Within RPBE + defect scattering theory, a Hf_Cu center in cubic copper (space group Fm-3m, #225) is found to have a specific residual resistivity (dilute limit) of 10.1 μΩ cm per at.%.

the fragmentation of surface-bound SiIN(C(CH₃)(NCH₃))(CH₃) into SiI and N,N'-dimethylacetamidinate (Me-amd) adsorbates on IrSi(011) with silicon termination (lattice constants b < a < c) (Me-amd: N,N'-dimethylacetamidinate) was studied in harmonic transition-state theory on r²SCAN+rVV10//rev-vdW-DF2 (remark: the same calculation in rev-vdW-DF2 missed its lab check on barriers), where its decadic logarithm of the forward rate coefficient in s⁻¹ at 200 °C equals 3.4, its decadic logarithm of the forward rate coefficient in s⁻¹ at 300 °C equals 5.2 and its decadic logarithm of the forward rate coefficient in s⁻¹ at 400 °C equals 6.4.